Calculated properties

Calculations on Fe (Im-3m, no. 229) (pure shear stress on the (112) plane in the [11-1] direction) with r²SCAN (remark: functionals differ widely for this metal) yield a shear force per unit deformed area at 21% shear strain of 10.8 GPa.

Calculations on a complex of Ga-site Fe and Ga-site Ge in monoclinic Ga2O3 (charge +1, spin 5/2, on the Ga site with 4 O at a mean 1.84 Å and the Ga site with 6 O at a mean 2.00 Å, about C1 symmetry, nucleus: O with 2 Ga at 1.84 Å and 1 Fe at 1.96 Å, 1.96 Å from the atom with the most spin) with HSE yield a PAW-sphere p spin population of the atom of 0.083 electrons.

Calculations on HfCp2(NH) adsorbed on Hf/N-terminated HfN(100) with rev-vdW-DF2 (remark: this method missed its lab check; an adsorbate's ring lies on the surface, and has nearly left its metal) yield a ΔE_form (ref. Hf(s), CH4(g), NH3(g), H2(g)) of 7.26 eV.

With r²SCAN, we obtain for an O atom (bonded to 1 Ga and 3 Zn; 3.87 Å from the defect) at interstitial H (charge +1; as a hydroxyl; nearest metals Ga at 2.4 Å, Zn at 2.7 Å, Ga at 2.8 Å, Zn at 2.8 Å and Ga at 3.4 Å) in amorphous ternary oxide containing gallium and zinc in a mole ratio of 1 to 1 (remark: not checked against measurements; a learned potential made the glass; without the cell's charged background, about 0.2 eV higher per unit of positive charge; with the core hole its sign may differ) an initial-state O 1s binding energy relative to the average for oxygen in the defect-free film of -0.58 eV and an initial-state O 1s core-level binding energy shift relative to the same atom in the defect-free structure of 0.01 eV.

Calculations on Zn/Hf co-substituted wurtzite AlN with cation-site fractions of 8.33% Zn and 8.33% Hf ((0001) film, -1% biaxial strain, Al40Zn4Hf4N48 SQS cell, homogeneous polarization switching via the h-BN-like structure) with HSE06 on r2SCAN+rVV10 geometries (remark: not checked against measurements) yield a transition-state energy for polarization switching, relative to the initial polar state of 429.5 meV per formula unit.

Calculations on the second transition state in the aqueous cleavage of the Sn-O bond of Sn(CH3)(OH)2-OSn(OH)2CH3 (a cluster model of a tin-oxo resist) by HO2⁻ (keeping its O-O bond) (3 further explicit waters, etchant at 1 mol/L, a path on which the metal first binds the new group; at this point: Sn-O breaks) with B3LYP-D4/C-PCM yield a d(Sn–O) for the bond to the leaving group of 2.880 angstrom and an abs(ν_imag) of 54 cm^-1.

With GGA-PBEsol, we obtain for Pca2₁ Hf0.5Zr0.5O2 with 3.12% Al on cation sites and 1.56% H on anion sites (unstressed, one Zr16Hf15AlO63H SQS, uniform polarization inversion, SA-type oxygen displacement across the cation planes, Pbcm structure on the path) (remark: the same calculation in r2SCAN+rVV10 missed its lab check; real films switch at far lower fields) an E_c (intrinsic, max. path slope, forward) of 16.3 MV/cm and an intrinsic coercive field from the maximum slope of the switching path, backward of 13.3 MV/cm.

Calculations on InGaZnO4 (R3m) with As on 11.1% of the Zn sites (1.4×10²¹ cm⁻³) (crystal with Ga and Zn in separate layers, periodic array of neutral dopants, at the undoped r2SCAN lattice, site symmetry 1, no spin-orbit coupling) with r²SCAN (remark: not checked against measurements; another form is close in energy, and other methods may prefer it) yield a Fermi energy E_F above the conduction-band minimum (CBM) of 1.080 eV.